Compound; System; Functional; Remark; Desorption energy of the volatile etch product [eV]
amorphous AlF3; reaction Al(acac)2* + F* → Al vacancy + AlF(acac)2(g) at a top Al atom (originally bonded to 5 F), 1.39 nm² cell; ωB97M-V//r2SCAN+rVV10; "not checked against measurements; crowded by its periodic images; one site of one small amorphous model"; 4.30
m-HfO2(-111) fluorinated to 18.3 F per nm²; reaction Hf(dmae)2* + 2 F* → Hf vacancy + HfF2(dmae)2(g) (dmae = 2-dimethylaminoethoxide) at a top Hf atom (originally bonded to already come out onto the surface, 6.3 Å from its site, and has 6 F), restructured surface, 1.31 nm² supercell; HSE06-D3(BJ)//r2SCAN+rVV10; "not checked against measurements; includes a rearrangement of the surface; the last uptake includes an O atom's return to its site; the surface has many rebuilt forms, and lower ones may exist; the surface is metastable, as it has a lower form"; 4.03
(100) face of β-ZrF4; reaction Zr(hfac)2* + 2 F* → Zr vacancy + ZrF2(hfac)2(g) at a top Zr atom (originally bonded to 6 F), surface unit cell of 1.54 nm²; RPBE//r2SCAN+rVV10; "not checked against measurements; crowded by its periodic images"; -1.09
fluorinated (0001)-oriented alpha-phase Al2O3, fluorine areal density 15.3×10¹⁴ cm⁻²; reaction Al(CF3COO)* + 2 F* → Al vacancy + AlF2(CF3COO)(g) at a top Al atom (originally bonded to 3 O and 3 F), surface unit cell of 1.37 nm²; RPBE//r2SCAN+rVV10; not checked against measurements; 0.93
(10-14) NiCl2 surface; reaction Ni(SMe2)* + 2 Cl* → Ni vacancy + NiCl2(SMe2)(g) at a top Ni atom (originally bonded to 5 Cl), surface unit cell of 1.44 nm²; HSE06-D3(BJ)//r2SCAN+rVV10; not checked against measurements; 3.25
bare bixbyite In2O3(111); reaction InCl3(py)2* + 3 H* (on O) → In vacancy holding 3 H + InCl3(py)2(g) (py = pyridine) at a top In atom (originally bonded to 5 O), 1.78 nm² cell; RPBE//r2SCAN+rVV10; "not checked against measurements; a state may be metastable"; 0.25
β-ZrF4(100) with one ZrF4 adunit; reaction Zr(C2H5)* + 3 F* → ZrF3(C2H5)(g) at the added Zr atom (originally bonded to 6 F), surface unit cell of 1.54 nm²; RPBE//r2SCAN+rVV10; not checked against measurements; -0.11
(100) HfF4 surface; reaction Hf(CO)* + 4 F* → Hf vacancy + HfF4(CO)(g) at a top Hf atom (originally bonded to 6 F), surface unit cell of 1.52 nm²; HSE06-D3(BJ)//r2SCAN+rVV10; not checked against measurements; 3.38